{"compound": "tetragonal GdVO4", "space_group": "No. 141", "method": "PBEsol+SOC", "computed electronic band gap [eV]": 2.90}
{"compound": "orthorhombic Ca2RhNiZn", "space_group": "No. 44", "system": "at 6 gigapascals", "method": "r²SCAN", "computed electronic band gap [eV]": 0.00}
{"compound": "tetragonal SrFe2S4", "space_group": "No. 87", "method": "GW (G₀W₀@r2SCAN)", "computed electronic band gap [eV]": 2.64}
{"compound": "trigonal InAl3P3Sb", "space_group": "No. 156", "method": "sX-LDA", "computed electronic band gap [eV]": 0.76}
{"compound": "In3AlAs3Sb", "space_group": "Pmm2", "method": "DFT-LDA", "computed electronic band gap [eV]": 0.00}
{"compound": "orthorhombic CuSiSO2", "space_group": "No. 26", "method": "HSE06+D3(BJ)", "remark": "doubtful", "computed electronic band gap [eV]": 0.61}
{"compound": "cubic Zr6InAl", "space_group": "No. 200", "method": "GGA-PBEsol", "computed electronic band gap [eV]": 0.00}
{"compound": "tetragonal Hf2SiGeO8", "space_group": "No. 119", "method": "HSE", "computed electronic band gap [eV]": 6.97}